Q: What does DFT-HSE06 give for orthorhombic Sc$_3$Zr [Pmm2, no. 25]?
A: The electronic density of states near the Fermi level (within about 0.2 eV) is 1.289 states/eV per atom and the average v$_F$ is 2.477 10⁵ m/s.

Task: estimate the SevenNet-l3i5+D3(BJ) (machine-learned potential) result for tetragonal Ag$_2$CdSiSe$_4$ [I$\bar{4}$2m, no. 121].
Answer: Voigt–Reuss–Hill shear modulus 9.13 GPa, E$_{Hill}$ 25.93 GPa, c$_{11}$ 61.88 GPa, c$_{12}$ 52.62 GPa, c$_{13}$ 48.58 GPa and c$_{33}$ 64.85 GPa

Task: estimate the DFT-PBEsol result for rhombohedral Pb$_3$MoO$_6$ [R$\bar{3}$, no. 148] (remark: doubtful).
Answer: average high-frequency dielectric constant 8.980 and n$_{avg}$ (long-wavelength limit, mean over directions) 2.997

Task: estimate the DFT (LDA) result for tetragonal La$_2$GaTe [P4/mmm, no. 123].
Answer: volume per atom 31 Å³/atom

Task: estimate the PET-OMat-S (machine-learned potential) result for SnGe2SiSe8 [P-4].
Answer: Voigt–Reuss–Hill shear modulus 9.19 GPa, E$_{Hill}$ 22.52 GPa, c$_{11}$ 25.89 GPa, c$_{12}$ -0.61 GPa, c$_{13}$ 14.06 GPa and c$_{33}$ 26.71 GPa

Q: What does MS-B86bl give for MgGaAl [I4mm]?
A: The electronic density of states near the Fermi level (within about 0.2 eV) is 0.382 states/eV per atom and the average v$_F$ is 11.70 10⁵ m/s.

Q: What does DFT (LDA) give for orthorhombic HgBe$_3$S$_2$Se$_2$ [Pmm2, no. 25] (-0.8% biaxial strain parallel to (001))?
A: The calculated min. direct gap is 1.482 eV.

Task: estimate the DFT-PBEsol result for monoclinic ordered Mo$_{0.5}$W$_{1.5}$Ta [P2/m, no. 10].
Answer: longitudinal sound velocity v$_l$ (polycrystalline) 5.012 km/s, shear sound speed (polycrystalline) 2.608 km/s and Debye temperature derived from elastic moduli 343.7 K